DFT results

With r2SCAN + spin-orbit coupling, we obtain for C2H8NO5P [P2_1/c] a SOC-induced valence-band spin splitting of 0.00 meV, a k-linear spin-splitting coefficient of the valence band of 0.00 eV Å, a conduction-band spin splitting of 0.00 meV and a spin-splitting coefficient αCB of 0.00 eV Å.

Calculations on ErPt4In [F-43m] with r2SCAN meta-GGA yield a mean atoms-in-molecules (AIM) charge on Er of 1.79 e, a mean atoms-in-molecules (AIM) charge on Pt of -0.62 e and a mean atoms-in-molecules (AIM) charge on In of 0.70 e.

Calculations on AlInBa [Pnma] with r2SCAN meta-GGA yield an avg. Im ε_inter for λ from 800 to 2500 nm of 24.

Calculations on FrBaPS4 [Pnma] with r2SCAN+rVV10 yield a dNN(P–S) of 2.04 angstrom, a dNN(Ba–S) of 3.16 angstrom and a dNN(Fr–S) of 3.54 angstrom.

Calculations on Fr2PdBr5 [P4/mmm] with r2SCAN+rVV10 yield a hole effective mass in the ab plane of 6.1 m₀ and a hole effective mass along the c axis of 0.035 m₀.

With GW (G0W0 from r2SCAN), we obtain for Na4CdP2 [R-3m] a theoretical minimum direct band gap of 2.12 eV, a quasiparticle residue at the top of the valence band of 0.73, a QP weight at the CBM of 0.78, a theoretical Eg^SOC of 1.94 eV and a theoretical spin-orbit-corrected direct band-gap energy of 2.10 eV.

Calculations on Mg2RhZn6 [P-3m1] with r2SCAN meta-GGA yield an ε2 at 0.5 eV excluding the intraband (Drude) term of 102, an ε2 at 0.75 eV excluding the intraband (Drude) term of 85, an ε2 at 1 eV excluding the intraband (Drude) term of 56, an ε2 at 1.25 eV excluding the intraband (Drude) term of 38, an ε2 at 1.5 eV excluding the intraband (Drude) term of 28 and an ε2 at 2 eV excluding the intraband (Drude) term of 17.

Experiment gives CdO (Fm-3m) a bulk modulus of 140 GPa. With r2SCAN meta-GGA, we obtain for rock-salt CdO a bulk modulus of 149 GPa.

Calculations on TaZrO4 [P2_1/c] with r2SCAN meta-GGA yield a bulk modulus of 229 GPa.

Calculations on BiPt2Pd6 [C2/m] with r2SCAN meta-GGA yield a DOS at the Fermi level (SOC included) of 1.01 per eV per atom.

Calculations on LaPtGe3 [P2/m] with r2SCAN meta-GGA yield an abs. cross section per particle volume (small sphere in water, 400–700 nm) of 14 μm²/μm³ and an abs. cross section per particle volume (small sphere in water, 700–1350 nm) of 5.5 μm²/μm³.

Calculations on Ti3NiRh2Ga3 [P-62m] with r2SCAN meta-GGA yield a theoretical energy gap of 0.00 eV.

Calculations on UDy3Rb3S8 [R-3m] with r2SCAN+rVV10 yield an electron density-of-states effective mass of 6.7 m₀, an effective density of states for electrons at T = 300 K of 4.4e+20 cm⁻³, an energy difference from the first conduction band to the next with the same spin of 0.03 eV, an effective mass of holes of 15 m₀, a hole DOS mass mdh of 7.8 m₀ and a NV (300 K) of 5.4e+20 cm⁻³.

With r2SCAN meta-GGA, we obtain for PdHf2Si2 [P4/mbm] a mean atoms-in-molecules (AIM) charge on Hf of 1.52 e, a mean atoms-in-molecules (AIM) charge on Pd of -1.13 e and a mean atoms-in-molecules (AIM) charge on Si of -0.95 e.

Calculations on PaAuTlTe4 [P2_1/m] with r2SCAN+rVV10 yield a DOS at the Fermi level (SOC included) of 0.39 per eV per atom.

Calculations on Cr3NiY4O12 [P-1] with r2SCAN+U yield an average electron effective mass of 3.50 m₀.